DFT results

Sr7PbW16O48 in C2/m by r2SCAN+U (remark: the magnetic order is undecided) -> highest magnetic moment on any atom 0.45 Bohr magnetons, saturation magnetisation μ_0M_s 0.18 T, energy change from FM to the most stable non-FM ordering 0.0 meV per magnetic atom
Ti3GeO8 in C222 by r²SCAN (remark: no self-trapped carrier was found) -> self-trapping energy of the electron polaron 0.00 eV, electron self-trapping energy at a metal or metalloid site 0.00 eV
TaMoN in P4/nmm by revTPSS -> total magnetic moment per atom 0.0 μB per atom
TaMoC in C2/m by r²SCAN -> volume per atom 13 A^3/atom
Th5Tc3(10-11) in P63/mcm by GGA-PBEsol -> surface formation energy 1.3 J/m2
La3Ni3Cu in Cmcm by r²SCAN -> total magnetic moment per atom 0.0 μB per atom
MgNi2Si2 in I4/mmm, (001) surface, sites: 2 by RPA, on RPBE's structures -> CO adsorption energy E_ads calculated within the random-phase approximation (RPA) -0.31 eV
ordered Mg0.5Cd0.5Br2 in R-3m by HSE -> formation enthalpy -1.3 eV per atom
BaBiO2(NO3) in Cm, (010) surface plane by r²SCAN (remark: perhaps lowered by a distortion) -> surface formation energy 1.1 J/m2
Y16CuSi31 in Fmm2 by r²SCAN -> volume per atom 19 A^3/atom
CePd2As2 in I4/mmm, (105) surface by r²SCAN -> WF 3.5 eV
Y2P4O13 in C2221 by r2SCAN+rVV10 -> shear modulus G 35 GPa, E 92 GPa
Au8TaO4(AsO4)7 in C2 by r²SCAN -> calculated electronic band gap 2.3 eV
CsNa2F3 in Immm by r2SCAN+rVV10 -> total magnetic moment per atom 0.0 μB per atom
Ti2Te in Pnma, (100) surface by r²SCAN -> WF 3.8 eV
SrZn2Te3 in Cc by DD-RSH-CAM with spin-orbit coupling -> calculated electronic band gap 2.5 eV